{"formula": "dehydrated amorphous SiO₂ with 1.4 free OH groups per nm² and strained, exposed Si atoms", "case": "reaction [C2H6N]* + MoCl5 → Cl* + [C2H6N]MoCl4 at a full inhibitor layer of (dimethylamino)trimethylsilane (bound by SiMe3(NMe2) → SiC3H9* + C2H6N*; 0.7 per nm²), 1.45 nm² of surface per supercell", "xc": "r2SCAN+rVV10", "remark": "not checked against measurements; one patch of a glass that a learned potential made; the slab has a lower form", "transition-state energy (relative to the separated reactants) [eV]": 0.61, "activation barrier (from the adsorbed state) [eV]": 1.50, "reaction energy (from the separated reactants to the adsorbed products) [eV]": -0.88, "reaction energy (from the separated reactants to the separated products) [eV]": -0.29}
{"formula": "OH/NH-covered β-Si₃N₄(0001), with 6.0 OH nm⁻² and 6.0 NH nm⁻²", "case": "reaction O-H* + HfCl4 → O-HfCl3* + HCl at a full inhibitor layer of bis(dimethylamino)dimethylsilane (bound by SiMe2(NMe2)2 + H* → SiC4H12N* + C2H7N; 2.0 per nm²), less one molecule per cell,, 1.50 nm² of surface per supercell", "xc": "optB88-vdW//r2SCAN+rVV10", "remark": "not checked against measurements; from a constrained structure, not a true saddle; the slab has a lower form", "transition-state energy (relative to the separated reactants) [eV]": -0.35, "activation barrier (from the adsorbed state) [eV]": 1.40, "shift of the transition-state energy by the inhibitor (inhibited less uninhibited surface, each at its best site) [eV]": -0.42}